DFT results

At the rVV10 level, Mo3NbSe2Te6 [No. 156] shows a lowest optical phonon at the zone centre (negative if imaginary) of 13.86 cm⁻¹. At the HSE06+D3(BJ) level, MoSeTe [No. 6] shows a volume of 21.2 Å³ per atom. According to DFT-r2SCAN, Ag5W [No. 155] has a density of states within about 0.2 eV of the Fermi level of 0.918 states/eV per atom. At the DFT (LDA) level, Sc2SSe2 [No. 71] (remark: doubtful: the gap is so narrow that the bands may be inverted) shows a mean electron effective mass of 0.41 electron masses. According to DFT (LDA), HgBe2MgTe4 [No. 111] (remark: doubtful: it includes the strain energy of another functional's geometry) has an energy of mixing from Be3HgTe4 and Mg3HgTe4 in the P-43m structure of 15.77 meV/atom. According to vdW-DF3-opt2, RhRuZrSc [No. 99] has a volume of 16.8 Å³ per atom. At the DFT-HSE06 level, Pb2GaNbO6 [P4/mmm] (remark: doubtful: it includes the strain energy of another functional's geometry) shows a formation energy of -1.85 eV per atom. According to PET-OMAD-S (machine-learned potential), CsNa2P [Pmmn] (remark: without LO-TO splitting) has a highest zone-center phonon frequency of 224 cm⁻¹. According to DFT-HSE06, InRb2SbTe4 [No. 10] has a calculated band gap of 0.77 eV. According to WC, Pt3Ir [No. 139] has a density of states within about 0.2 eV of the Fermi level of 1.584 states/eV per atom and a mean Fermi velocity of 3.499 10⁵ m/s. According to DFT-r2SCAN, NbWSnP [Imm2] has a formation energy of -0.16 eV per atom. At the DFT-r2SCAN level, Bi2S2Te [No. 139] shows a density of states within about 0.2 eV of the Fermi level of 0.360 states/eV per atom.